{"formula": "AuZnGa", "case": "(10-10) film, about 12 Å thick (on the ordered crystal's own axes), with Hg for the outermost Au", "xc": "WC", "near-Fermi-level density of states (DOS, window half-width ≈ 0.2 eV) [states/eV per atom]": 0.353}
{"formula": "Na₂CuF₄", "sg": "P2₁/c", "case": "(010) slab, 9.2 Å film", "xc": "DFT (PBEsol)", "magnetic moment [μ_B/atom]": 0.14}
{"formula": "InAlO₃", "sg": "C2/m", "case": "(100) slab, 6.4 Å film", "xc": "SevenNet-l3i5 (machine-learned potential)", "surface formation energy [J m⁻²]": 0.35}
{"formula": "AgAlS2", "sg": "P3m1", "case": "(11-20) surface, 15.7 Å film", "xc": "DFT (PBEsol)", "surface formation energy [J m⁻²]": 0.42}
{"formula": "magnesium metagermanate ilmenite", "case": "(0001) slab, 18.3 Å film", "xc": "DFT (PBEsol)", "surface formation energy [J m⁻²]": 1.04}
{"formula": "LuScTa2O8", "sg": "C2", "case": "neutral Ta vacancy (site 1 of 2), 24-atom cell", "xc": "DFT (PBE)", "total magnetization of the cell [Bohr magnetons]": 5, "maximum site-projected spin moment [Bohr magnetons]": 0.981}
{"formula": "NaAgCl₂", "sg": "P4/mmm", "case": "(110) slab, 5.5 Å film", "xc": "PET-OMAD-S (machine-learned potential)", "surface formation energy [J m⁻²]": 0.15}
{"formula": "Ni3Sn2Sb2", "sg": "C2/m", "xc": "MACE-MPA-0 (machine-learned potential)", "lowest optical phonon frequency at Γ (imaginary shown as negative) [1/cm]": 87.37}